1. MgZnSi2O6 (space group Pbca): DFT-r2SCAN field gradient Vzz (Mg) -1.20 ×10²¹ V/m², field gradient's asymmetry (Mg) 0.29, quadrupole coupling size (Mg) 5.79 MHz, highest NQR line (Mg) 1.71 MHz, field gradient Vzz (Zn) -9.17 ×10²¹ V/m², field gradient's asymmetry (Zn) 0.24
2. Ag5Br8 (space group C2/m): DFT-HSE06 computed band gap 0.00 eV
3. BaPdTlPb (space group Cmc21): DFT-r2SCAN states at Fermi level with spin-orbit coupling 0.45 per eV per atom
4. CaZn3Si (space group Imma): DFT-r2SCAN plasma frequency 4.77 eV, rms Fermi velocity 7.61 ×10⁵ m/s, resistivity times mean free path 17.4 ×10⁻¹⁶ Ω m², lowest plasma frequency 4.27 eV, highest plasma frequency 5.27 eV, resistivity times mean free path along best axis 14.6 ×10⁻¹⁶ Ω m²
5. TiFeRuRh (space group F-43m), 99Ru Mössbauer spectrum: DFT-r2SCAN isomer shift against Ru metal (Ru) -0.17 mm/s, quadrupole coupling (Ru) 0.00 mm/s
6. Li2Al2CrSbO8 (space group Cm): r2SCAN+U distance to the next valence band of its spin 0.00 eV
7. K3YTa2O8 (space group P-3m1): r2SCAN shifted to the HSE06 gap refractive index at 589 nm (across c) 1.75, refractive index at 589 nm (along c) 1.82
8. MgB2O4 (space group C2/c): r2SCAN shifted to the HSE06 gap refractive index at long wavelengths 1.66, electronic permittivity 2.77, refractive index at 589 nm 1.67, birefringence at long wavelengths 0.025, birefringence at 589 nm 0.026, Abbe number 110; vs experiment: MgB2O4 (phase not stated): refractive index = 1.66 (at 589 nm, greatest principal value)